We ran r²SCAN, with independent particles on cubic Ir$_7$Mo (Fm-3m, no. 225) and found that its extinction coefficient k of the film at 193 nm is 2.24, its Re(ñ) of the film at 193 nm is 0.92 and its thickness giving an optical density (OD) of 3 at a wavelength of 193 nm is 51 nm. We ran r²SCAN, with independent particles on inverse Heusler CoFe$_2$Si (F-43m, no. 216) and found that its extinction coefficient k of the film at 193 nm is 1.77 and its Re(ñ) of the film at 193 nm is 2.22. We ran r²SCAN, with independent particles on DyNi4As2 (P42/mnm) and found that its extinction coefficient k of the film at 193 nm is 1.81, its Re(ñ) of the film at 193 nm is 2.00 and its thickness giving an optical density (OD) of 3 at a wavelength of 193 nm is 58 nm. We ran r²SCAN, with independent particles on orthorhombic Cu$_2$LaSb$_2$ (Cmcm, no. 63) and found that its extinction coefficient k of the film at 193 nm is 2.11, its Re(ñ) of the film at 193 nm is 1.33 and its thickness giving an optical density (OD) of 3 at a wavelength of 193 nm is 52 nm. We ran r²SCAN, with independent particles on triclinic Ru$_4$Ca$_3$Sr$_3$O$_{14}$ (P1, no. 1) and found that its extinction coefficient k of the film at 193 nm is 1.17, its Re(ñ) of the film at 193 nm is 2.05 and its thickness giving an optical density (OD) of 3 at a wavelength of 193 nm is 90 nm. When orthorhombic AgNiTh (Cmcm, no. 63) is calculated with r²SCAN, with independent particles, the extinction coefficient k of the film at 193 nm is 1.92 and the Re(ñ) of the film at 193 nm is 1.28. When orthorhombic ZnLa$_3$O (Imma, no. 74) is calculated with r²SCAN+rVV10, with independent particles, the extinction coefficient k of the film at 193 nm is 1.40 and the Re(ñ) of the film at 193 nm is 1.08. We ran r²SCAN, with independent particles on PrPt2 (Fd-3m) and found that its extinction coefficient k of the film at 193 nm is 1.97, its Re(ñ) of the film at 193 nm is 1.74 and its thickness giving an optical density (OD) of 3 at a wavelength of 193 nm is 54 nm. We ran r²SCAN, with independent particles on tetragonal Ga$_2$Ag$_7$Mg$_3$ (I4/mmm, no. 139) and found that its extinction coefficient k of the film at 193 nm is 1.37 and its Re(ñ) of the film at 193 nm is 0.90. When rhombohedral SnRh$_3$Mg$_3$ (R-3m, no. 166) is calculated with r²SCAN, with independent particles, the extinction coefficient k of the film at 193 nm is 1.54 and the Re(ñ) of the film at 193 nm is 1.32. We ran r²SCAN, with independent particles on Tb2Mg3Co2 (Cmmm) and found that its extinction coefficient k of the film at 193 nm is 1.55 and its Re(ñ) of the film at 193 nm is 0.73. When orthorhombic In$_2$RhBa (Cmcm, no. 63) is calculated with r²SCAN, with independent particles, the extinction coefficient k of the film at 193 nm is 1.66, the Re(ñ) of the film at 193 nm is 1.23 and the thickness giving an optical density (OD) of 3 at a wavelength of 193 nm is 67 nm. When monoclinic NbAl$_{11}$La$_6$O$_{28}$ (C2, no. 5) is calculated with r²SCAN with the gap of HSE06, with independent particles, the extinction coefficient k of the film at 193 nm is 0.22 and the Re(ñ) of the film at 193 nm is 2.17. When orthorhombic GaAuCa (Pnma, no. 62) is calculated with r²SCAN, with independent particles, the extinction coefficient k of the film at 193 nm is 1.68 and the Re(ñ) of the film at 193 nm is 1.15. We ran r²SCAN, with independent particles on MgNi2Sn (Fm-3m) and found that its extinction coefficient k of the film at 193 nm is 2.50, its Re(ñ) of the film at 193 nm is 1.66 and its thickness giving an optical density (OD) of 3 at a wavelength of 193 nm is 43 nm. When HfRuGa (P-62m) is calculated with r²SCAN, with independent particles, the extinction coefficient k of the film at 193 nm is 1.98, the Re(ñ) of the film at 193 nm is 1.75 and the thickness giving an optical density (OD) of 3 at a wavelength of 193 nm is 54 nm. When rhombohedral Ag$_6$PF$_{12}$ (R-3, no. 148) is calculated with r²SCAN, with independent particles, the extinction coefficient k of the film at 193 nm is 0.27 and the Re(ñ) of the film at 193 nm is 1.74. When orthorhombic Ti$_2$Ca$_3$O$_7$ (Cmcm, no. 63) is calculated with r²SCAN with the gap of HSE06, with independent particles, the extinction coefficient k of the film at 193 nm is 1.24 and the Re(ñ) of the film at 193 nm is 1.89. When hexagonal CdAuPr (P-62m, no. 189) is calculated with r²SCAN, with independent particles, the extinction coefficient k of the film at 193 nm is 1.63 and the Re(ñ) of the film at 193 nm is 1.17. When tetragonal MoTa$_2$ (I4/mmm, no. 139) is calculated with r²SCAN, with independent particles, the extinction coefficient k of the film at 193 nm is 3.25, the Re(ñ) of the film at 193 nm is 1.35 and the thickness giving an optical density (OD) of 3 at a wavelength of 193 nm is 33 nm. We ran r²SCAN, with independent particles on Zintl phase TlNa and found that its extinction coefficient k of the film at 193 nm is 1.43, its Re(ñ) of the film at 193 nm is 0.53 and its thickness giving an optical density (OD) of 3 at a wavelength of 193 nm is 83 nm. When hexagonal AlScCO (P6$_3$mc, no. 186) is calculated with r²SCAN with the gap of HSE06, with independent particles, the extinction coefficient k of the film at 193 nm is 0.96 and the Re(ñ) of the film at 193 nm is 2.72. We ran r²SCAN+rVV10, with independent particles on cubic BiPd$_4$Mg$_3$ (Im-3m, no. 229) and found that its extinction coefficient k of the film at 193 nm is 1.50, its Re(ñ) of the film at 193 nm is 1.23 and its thickness giving an optical density (OD) of 3 at a wavelength of 193 nm is 74 nm. When Zr4C2O (C2/m) is calculated with r²SCAN, with independent particles, the extinction coefficient k of the film at 193 nm is 1.85, the Re(ñ) of the film at 193 nm is 1.89 and the thickness giving an optical density (OD) of 3 at a wavelength of 193 nm is 57 nm. When HfF4 (C2/c) is calculated with r²SCAN with the gap of HSE06, with independent particles, the extinction coefficient k of the film at 193 nm is 0.00 and the Re(ñ) of the film at 193 nm is 1.70. When tetragonal V$_2$SiO$_5$ (I4$_1$/amd, no. 141) is calculated with r²SCAN with the gap of HSE06, with independent particles, the extinction coefficient k of the film at 193 nm is 0.59 and the Re(ñ) of the film at 193 nm is 1.93. When orthorhombic In$_4$Mg$_7$La$_3$ (Immm, no. 71) is calculated with r²SCAN+rVV10, with independent particles, the extinction coefficient k of the film at 193 nm is 1.83, the Re(ñ) of the film at 193 nm is 0.52 and the thickness giving an optical density (OD) of 3 at a wavelength of 193 nm is 64 nm. We ran r²SCAN, with independent particles on Th2PbC (R-3m) and found that its extinction coefficient k of the film at 193 nm is 1.69, its Re(ñ) of the film at 193 nm is 1.34 and its thickness giving an optical density (OD) of 3 at a wavelength of 193 nm is 65 nm. We ran r²SCAN, with independent particles on monoclinic NiMg$_2$CaGe$_3$ (C2/m, no. 12) and found that its extinction coefficient k of the film at 193 nm is 2.10, its Re(ñ) of the film at 193 nm is 1.06 and its thickness giving an optical density (OD) of 3 at a wavelength of 193 nm is 53 nm. We ran r²SCAN+rVV10, with independent particles on tetragonal Bi$_2$SnZn (I-42d, no. 122) and found that its extinction coefficient k of the film at 193 nm is 1.98 and its Re(ñ) of the film at 193 nm is 0.82. When Y2Co3Ru (R-3m) is calculated with r²SCAN, with independent particles, the extinction coefficient k of the film at 193 nm is 1.95 and the Re(ñ) of the film at 193 nm is 1.09. We ran r²SCAN, with independent particles on orthorhombic Zr$_2$Dy (Cmcm, no. 63) and found that its extinction coefficient k of the film at 193 nm is 1.89, its Re(ñ) of the film at 193 nm is 0.95 and its thickness giving an optical density (OD) of 3 at a wavelength of 193 nm is 60 nm.